Simulation summary

gamma-titanium monoaluminide, monocrystalline, zero surface specularity, mean over crystallographic orientations; RPBE + a Boltzmann size-effect model (remark: not checked against measurements; its bulk resistivity comes from a calculation that missed its lab check); thin-film resistivity at 295 K (5 nm thick): 30.1 μΩ cm; thin-film resistivity at 295 K (10 nm thick): 25.2 μΩ cm; thin-film resistivity at 295 K (20 nm thick): 22.7 μΩ cm; thin-film resistivity at 295 K (50 nm thick): 21.3 μΩ cm
CaNi2Si [P63/mmc], (10-11) top surface, current in that plane and perpendicular to [-12-10], single crystal with fully diffuse surfaces; r²SCAN + a Boltzmann size-effect model (remark: not checked against measurements; its bulk resistivity comes from a calculation that missed its lab check); thin-film resistivity at 295 K (5 nm thick): 81.4 μΩ cm; thin-film resistivity at 295 K (10 nm thick): 59.5 μΩ cm; thin-film resistivity at 295 K (20 nm thick): 47.6 μΩ cm
tetragonal CaCu₂Ge₂ [#139], (111) surface orientation, in-plane transport direction orthogonal to [11̄0], no grain boundaries, purely diffuse surface scattering; r²SCAN + a Boltzmann size-effect model (remark: not checked against measurements; its bulk resistivity comes from a calculation that missed its lab check); thin-film resistivity at 295 K (5 nm thick): 15.7 μΩ cm; thin-film resistivity at 295 K (10 nm thick): 11.8 μΩ cm; thin-film resistivity at 295 K (20 nm thick): 9.63 μΩ cm
ThCr2Si2-type YIr₂Si₂, single-crystalline, (110) top surface, I ∥ [11̄1], specularity parameter p = 0 at all surfaces; r²SCAN + a Boltzmann size-effect model (remark: not checked against measurements; its bulk resistivity comes from a calculation that missed its lab check); thin-film resistivity at 295 K (5 nm thick): 23.7 μΩ cm; thin-film resistivity at 295 K (10 nm thick): 19.4 μΩ cm; thin-film resistivity at 295 K (20 nm thick): 17.0 μΩ cm
L12 Al₃Lu [#221], (111) surface orientation, in-plane transport direction orthogonal to [101̄], no grain boundaries, purely diffuse surface scattering; r²SCAN + a Boltzmann size-effect model (remark: not checked against measurements; its bulk resistivity comes from a calculation that missed its lab check); thin-film resistivity at 295 K (5 nm thick): 15.4 μΩ cm; thin-film resistivity at 295 K (10 nm thick): 11.6 μΩ cm; thin-film resistivity at 295 K (20 nm thick): 9.32 μΩ cm
Heusler Cu₂TiAl, (111) surface orientation, in-plane transport direction orthogonal to [101̄], no grain boundaries, purely diffuse surface scattering; r²SCAN + a Boltzmann size-effect model (remark: not checked against measurements; its bulk resistivity comes from a calculation that missed its lab check); thin-film resistivity at 295 K (5 nm thick): 29.3 μΩ cm; thin-film resistivity at 295 K (10 nm thick): 22.0 μΩ cm; thin-film resistivity at 295 K (20 nm thick): 18.4 μΩ cm
C49 hafnium disilicide [#63], single-crystalline, (101) top surface, I ∥ [101̄], specularity parameter p = 0 at all surfaces; r²SCAN + a Boltzmann size-effect model (remark: not checked against measurements; its bulk resistivity comes from a calculation that missed its lab check); thin-film resistivity at 295 K (5 nm thick): 29.8 μΩ cm; thin-film resistivity at 295 K (10 nm thick): 21.6 μΩ cm; thin-film resistivity at 295 K (20 nm thick): 17.1 μΩ cm
AuCu3-type YIn3 [Pm-3m], (110) top surface, current along [001], single crystal with fully diffuse surfaces; r²SCAN + a Boltzmann size-effect model (remark: not checked against measurements; its bulk resistivity comes from a calculation that missed its lab check); thin-film resistivity at 295 K (5 nm thick): 25.7 μΩ cm; thin-film resistivity at 295 K (10 nm thick): 19.6 μΩ cm; thin-film resistivity at 295 K (20 nm thick): 16.4 μΩ cm
Rh2P [Fm-3m], (111) top surface, current along [10-1], single crystal with fully diffuse surfaces; r²SCAN + a Boltzmann size-effect model (remark: not checked against measurements; its bulk resistivity comes from a calculation that missed its lab check); thin-film resistivity at 295 K (5 nm thick): 12.0 μΩ cm; thin-film resistivity at 295 K (10 nm thick): 8.28 μΩ cm; thin-film resistivity at 295 K (20 nm thick): 6.14 μΩ cm
cubic LiRhGa₂ [#225], (111) surface orientation, in-plane transport direction orthogonal to [101̄], no grain boundaries, purely diffuse surface scattering; r²SCAN + a Boltzmann size-effect model (remark: not checked against measurements; its bulk resistivity comes from a calculation that missed its lab check); thin-film resistivity at 295 K (5 nm thick): 24.7 μΩ cm; thin-film resistivity at 295 K (10 nm thick): 20.3 μΩ cm; thin-film resistivity at 295 K (20 nm thick): 18.3 μΩ cm
tetragonal MgAl₂ [#141], single-crystalline, (001) top surface, I ∥ [100], specularity parameter p = 0 at all surfaces; r²SCAN + a Boltzmann size-effect model (remark: not checked against measurements; its bulk resistivity comes from a calculation that missed its lab check); thin-film resistivity at 295 K (5 nm thick): 10.7 μΩ cm; thin-film resistivity at 295 K (10 nm thick): 8.36 μΩ cm; thin-film resistivity at 295 K (20 nm thick): 6.94 μΩ cm
cubic LiPt₇ [#225], single-crystalline, (110) top surface, I ∥ [11̄0], specularity parameter p = 0 at all surfaces; r²SCAN + a Boltzmann size-effect model (remark: not checked against measurements; its bulk resistivity comes from a calculation that missed its lab check); thin-film resistivity at 295 K (5 nm thick): 15.3 μΩ cm; thin-film resistivity at 295 K (10 nm thick): 13.2 μΩ cm; thin-film resistivity at 295 K (20 nm thick): 12.1 μΩ cm
L1₂-ordered Pt₃Ag, monocrystalline, zero surface specularity, mean over crystallographic orientations; r²SCAN + a Boltzmann size-effect model (remark: not checked against measurements; its bulk resistivity comes from a calculation that missed its lab check); thin-film resistivity at 295 K (5 nm thick): 16.9 μΩ cm; thin-film resistivity at 295 K (10 nm thick): 13.2 μΩ cm; thin-film resistivity at 295 K (20 nm thick): 11.1 μΩ cm; thin-film resistivity at 295 K (50 nm thick): 9.85 μΩ cm
rock salt tantalum(IV) carbide [#225], monocrystalline, zero surface specularity, mean over crystallographic orientations; RPBE + a Boltzmann size-effect model (remark: not checked against measurements; its bulk resistivity comes from a calculation that missed its lab check; the phonons aren't converged); thin-film resistivity at 295 K (5 nm thick): 25.4 μΩ cm; thin-film resistivity at 295 K (10 nm thick): 21.6 μΩ cm; thin-film resistivity at 295 K (20 nm thick): 19.9 μΩ cm; thin-film resistivity at 295 K (50 nm thick): 18.9 μΩ cm
Nb₂AlC MAX phase [#194], monocrystalline, zero surface specularity, mean over crystallographic orientations; r²SCAN + SOC + a Boltzmann size-effect model (remark: not checked against measurements; its bulk resistivity comes from a calculation that missed its lab check); thin-film resistivity at 295 K (5 nm thick): 52.5 μΩ cm; thin-film resistivity at 295 K (10 nm thick): 40.9 μΩ cm; thin-film resistivity at 295 K (20 nm thick): 34.7 μΩ cm; thin-film resistivity at 295 K (50 nm thick): 31.1 μΩ cm
orthorhombic RuSb [#62], monocrystalline, zero surface specularity, mean over crystallographic orientations; r²SCAN + a Boltzmann size-effect model (remark: not checked against measurements; its bulk resistivity comes from a calculation that missed its lab check); thin-film resistivity at 295 K (5 nm thick): 81.6 μΩ cm; thin-film resistivity at 295 K (10 nm thick): 74.4 μΩ cm; thin-film resistivity at 295 K (20 nm thick): 70.9 μΩ cm; thin-film resistivity at 295 K (50 nm thick): 69.0 μΩ cm
orthorhombic YPd [#63], monocrystalline, zero surface specularity, mean over crystallographic orientations; PBEsol + a Boltzmann size-effect model (remark: not checked against measurements; its bulk resistivity comes from a calculation that missed its lab check); thin-film resistivity at 295 K (5 nm thick): 30.9 μΩ cm; thin-film resistivity at 295 K (10 nm thick): 23.6 μΩ cm; thin-film resistivity at 295 K (20 nm thick): 19.7 μΩ cm; thin-film resistivity at 295 K (50 nm thick): 17.5 μΩ cm
CaCu4In [F-43m], (111) top surface, current in that plane and perpendicular to [10-1], single crystal with fully diffuse surfaces; r²SCAN + a Boltzmann size-effect model (remark: not checked against measurements; its bulk resistivity comes from a calculation that missed its lab check); thin-film resistivity at 295 K (5 nm thick): 27.2 μΩ cm; thin-film resistivity at 295 K (10 nm thick): 20.6 μΩ cm; thin-film resistivity at 295 K (20 nm thick): 17.3 μΩ cm
tetragonal CaNi₂P₂ [#139], single-crystalline, (101) top surface, I ∥ [010], specularity parameter p = 0 at all surfaces; r²SCAN + a Boltzmann size-effect model (remark: not checked against measurements; its bulk resistivity comes from a calculation that missed its lab check); thin-film resistivity at 295 K (5 nm thick): 32.5 μΩ cm; thin-film resistivity at 295 K (10 nm thick): 25.1 μΩ cm; thin-film resistivity at 295 K (20 nm thick): 21.3 μΩ cm
CrB-type YSi [Cmcm], (011) top surface, current in that plane and perpendicular to [100], single crystal with fully diffuse surfaces; r²SCAN + a Boltzmann size-effect model (remark: not checked against measurements; its bulk resistivity comes from a calculation that missed its lab check); thin-film resistivity at 295 K (5 nm thick): 84.3 μΩ cm; thin-film resistivity at 295 K (10 nm thick): 58.8 μΩ cm; thin-film resistivity at 295 K (20 nm thick): 46.1 μΩ cm
NaCl-type tin monoarsenide, monocrystalline, zero surface specularity, mean over crystallographic orientations; r²SCAN + a Boltzmann size-effect model (remark: not checked against measurements; its bulk resistivity comes from a calculation that missed its lab check; the phonons aren't converged); thin-film resistivity at 295 K (5 nm thick): 19.7 μΩ cm; thin-film resistivity at 295 K (10 nm thick): 14.5 μΩ cm; thin-film resistivity at 295 K (20 nm thick): 11.8 μΩ cm; thin-film resistivity at 295 K (50 nm thick): 10.3 μΩ cm
CsCl-type LuPd [#221], monocrystalline, zero surface specularity, mean over crystallographic orientations; RPBE + a Boltzmann size-effect model (remark: not checked against measurements; its bulk resistivity comes from a calculation that missed its lab check); thin-film resistivity at 295 K (5 nm thick): 16.6 μΩ cm; thin-film resistivity at 295 K (10 nm thick): 12.2 μΩ cm; thin-film resistivity at 295 K (20 nm thick): 9.91 μΩ cm; thin-film resistivity at 295 K (50 nm thick): 8.59 μΩ cm
Mo2CoB2 [Immm], (100) top surface, current along [010], single crystal with fully diffuse surfaces; r²SCAN + a Boltzmann size-effect model (remark: not checked against measurements; its bulk resistivity comes from a calculation that missed its lab check); thin-film resistivity at 295 K (5 nm thick): 23.7 μΩ cm; thin-film resistivity at 295 K (10 nm thick): 19.6 μΩ cm; thin-film resistivity at 295 K (20 nm thick): 17.6 μΩ cm
Pt2Si [I4/mmm], averaged over orientations, single crystal with fully diffuse surfaces; RPBE + a Boltzmann size-effect model (remark: not checked against measurements; its bulk resistivity comes from a calculation that missed its lab check); thin-film resistivity at 295 K (5 nm thick): 17.6 μΩ cm; thin-film resistivity at 295 K (10 nm thick): 11.7 μΩ cm; thin-film resistivity at 295 K (20 nm thick): 8.46 μΩ cm; thin-film resistivity at 295 K (50 nm thick): 6.25 μΩ cm
tetragonal LuNi₂Ge₂ [#139], single-crystalline, (111) top surface, I ∥ [11̄0], specularity parameter p = 0 at all surfaces; r²SCAN + a Boltzmann size-effect model (remark: not checked against measurements; its bulk resistivity comes from a calculation that missed its lab check); thin-film resistivity at 295 K (5 nm thick): 41.8 μΩ cm; thin-film resistivity at 295 K (10 nm thick): 36.1 μΩ cm; thin-film resistivity at 295 K (20 nm thick): 33.1 μΩ cm
B19 AuCd, (110) surface orientation, in-plane transport direction orthogonal to [001], no grain boundaries, purely diffuse surface scattering; r²SCAN + a Boltzmann size-effect model (remark: not checked against measurements; its bulk resistivity comes from a calculation that missed its lab check); thin-film resistivity at 295 K (5 nm thick): 14.9 μΩ cm; thin-film resistivity at 295 K (10 nm thick): 11.2 μΩ cm; thin-film resistivity at 295 K (20 nm thick): 9.18 μΩ cm
cubic Li₂AgSn [#216], single-crystalline, (111) top surface, I ∥ [101̄], specularity parameter p = 0 at all surfaces; r²SCAN + a Boltzmann size-effect model (remark: not checked against measurements; its bulk resistivity comes from a calculation that missed its lab check); thin-film resistivity at 295 K (5 nm thick): 21.6 μΩ cm; thin-film resistivity at 295 K (10 nm thick): 15.3 μΩ cm; thin-film resistivity at 295 K (20 nm thick): 12.0 μΩ cm
elemental rhodium (Rh), monocrystalline, zero surface specularity, mean over crystallographic orientations; RPBE + a Boltzmann size-effect model; thin-film resistivity at 295 K (5 nm thick): 8.16 μΩ cm; thin-film resistivity at 295 K (10 nm thick): 6.54 μΩ cm; thin-film resistivity at 295 K (20 nm thick): 5.71 μΩ cm; thin-film resistivity at 295 K (50 nm thick): 5.24 μΩ cm
rhombohedral Y₂Rh₃Ge [#166], monocrystalline, zero surface specularity, mean over crystallographic orientations; r²SCAN + a Boltzmann size-effect model (remark: not checked against measurements; its bulk resistivity comes from a calculation that missed its lab check); thin-film resistivity at 295 K (5 nm thick): 49.3 μΩ cm; thin-film resistivity at 295 K (10 nm thick): 40.4 μΩ cm; thin-film resistivity at 295 K (20 nm thick): 35.9 μΩ cm; thin-film resistivity at 295 K (50 nm thick): 33.4 μΩ cm
CrB-type vanadium monoboride [#63], (010) surface orientation, in-plane transport direction orthogonal to [001], no grain boundaries, purely diffuse surface scattering; r²SCAN + a Boltzmann size-effect model (remark: not checked against measurements; its bulk resistivity comes from a calculation that missed its lab check); thin-film resistivity at 295 K (5 nm thick): 32.3 μΩ cm; thin-film resistivity at 295 K (10 nm thick): 23.3 μΩ cm; thin-film resistivity at 295 K (20 nm thick): 18.2 μΩ cm
B2 rhodium aluminide, monocrystalline, zero surface specularity, mean over crystallographic orientations; RPBE + a Boltzmann size-effect model (remark: not checked against measurements; its bulk resistivity comes from a calculation that missed its lab check); thin-film resistivity at 295 K (5 nm thick): 20.7 μΩ cm; thin-film resistivity at 295 K (10 nm thick): 13.7 μΩ cm; thin-film resistivity at 295 K (20 nm thick): 9.75 μΩ cm; thin-film resistivity at 295 K (50 nm thick): 6.96 μΩ cm
Mg2Cu3Si [P63/mmc], (10-10) top surface, current in that plane and perpendicular to [-12-10], single crystal with fully diffuse surfaces; r²SCAN + a Boltzmann size-effect model (remark: not checked against measurements; its bulk resistivity comes from a calculation that missed its lab check); thin-film resistivity at 295 K (5 nm thick): 10.3 μΩ cm; thin-film resistivity at 295 K (10 nm thick): 7.54 μΩ cm; thin-film resistivity at 295 K (20 nm thick): 5.99 μΩ cm